ordered AgTa$_{0.75}$Nb$_{0.25}$O$_3$ (space group Im$\bar{3}$m)
functional: HSE06
ΔE$_f$: -2.04 eV/atom

Ag$_3$W$_5$ (space group Immm)
functional: r2SCAN
ΔE$_f$: 0.69 eV/atom

Nb5Se4 (space group I4/m), (110) surface, 7.0 Å film
functional: HSE03
remark: doubtful: it includes the strain energy of another functional's geometry
surface formation energy: 0.74 J/m^2

Ta3NbMn2, (110) film, about 9 Å thick ({110} on the underlying cubic axes), with Co for the outermost Mn
functional: HSE06
calculated energy band gap: 0.00 eV

Ga$_2$YLa (space group P4/mmm), cadmium dopant on a gallium site (CdGa), 1 in 16
functional: r2SCAN
density of states N(E) averaged over approximately E$_F$ ± 0.4 eV: 0.538 states/eV per atom

antiperovskite AlTi$_3$C
functional: PBEsol+DMFT
largest long-lived d-shell local moment in the paramagnetic state: 0.122 Bohr magnetons
largest instantaneous d-electron local moment: 1.601 Bohr magnetons
mass enhancement m*/m: 1.182

Al$_3$CuY$_3$ (space group P$\bar{1}$), neutral aluminum monovacancy (VAl) (next to 2 Al), 28-atom cell
functional: r2SCAN
density of states N(E) averaged over approximately E$_F$ ± 0.4 eV: 0.805 states/eV per atom

RhPt2Cu8 (space group C2/m)
functional: BEEF-vdW
remark: doubtful: it includes the strain energy of another functional's geometry
ΔE$_f$: -0.04 eV/atom